DFT results

thermal ALD of NiSi on Ni/Si-terminated NiSi(111) from Ni(iPr-amd)2, then SiHCl3, then H2, doses: 10 Pa for 2 s then 100 Pa for 10 s then 100 Pa for 10 s, with 5 s purges, iPr-amd: N,N'-diisopropylacetamidinate by a mean-field microkinetic model on rev-vdW-DF2 (worse than guessing on published processes) (remark: this model missed its lab check; growth from the precursor alone may be false; the precursor already loosens a ligand as it lands; the model has no sink for the precursor's carbon, so any that stays limits growth; no growth of NiSi, with solid C favoured; that may be false, as this functional puts deposition too far uphill) → net per-cycle Ni growth at 200 °C 0.00 atoms/nm², net per-cycle Si growth at 200 °C 0.00 atoms/nm², net per-cycle Ni growth at 300 °C 0.034 atoms/nm², net per-cycle Si growth at 300 °C 0.032 atoms/nm²
thermal ALD of NiSi$_{2}$ on Si-terminated NiSi$_{2}$(111) using Ni(acac)2 followed by Si$_{3}$H$_{8}$, doses: 10 Pa for 2 s then 100 Pa for 10 s, with 5 s purges, acac: acetylacetonate by a mean-field microkinetic model on rev-vdW-DF2 (worse than guessing on published processes) (remark: this model missed its lab check; the model has no sink for the precursor's carbon, so any that stays limits growth; saturation is unsure, as dense layers rebuild the surface; no growth of NiSi2, with solid SiO2 favoured; that may be false, as this functional puts deposition too far uphill; not yet steady) → net per-cycle Ni growth at 100 °C 0.0055 atoms/nm², net per-cycle Si growth at 100 °C 0.00 atoms/nm²
thermal ALD of Ni$_{2}$Si on the Ni-terminated (100) face of δ-Ni$_{2}$Si (b axis shortest, c axis longest) with NiCl$_{2}$ in the first half-cycle and SiH$_{3}$N(CH$_{3}$)$_{2}$ in the second, doses: 10 Pa for 2 s then 100 Pa for 10 s, with 5 s purges by a mean-field microkinetic model on rev-vdW-DF2 (worse than guessing on published processes) (remark: this model missed its lab check; growth from the precursor alone may be false; some by-products' volatility is assumed; saturation is unsure, as dense layers rebuild the surface; by-products leave only because the model's crowding weakens their binding; unlimited, CVD-like growth from an endless supply of gas, off the film's composition, with solid C favoured; the amount may depend on the film's assumed reach) → net per-cycle Ni growth at 300 °C 42 atoms/nm², net per-cycle Si growth at 300 °C 83 atoms/nm², net per-cycle Ni growth at 400 °C 57 atoms/nm², net per-cycle Si growth at 400 °C 110 atoms/nm²